monoclinic HfO2 (P2_1/c), O self-interstitial (O_i), overall spin moment 0 μB when the defect charge is 0, 1 μB when it is -1 by DD-r²SCAN (remark: a lower electronic state was found; one charge is never the lowest (negative U); the host also self-traps holes; such values missed their lab check) -> vertical emission energy if radiative (hole capture at charge -1) 0.17 eV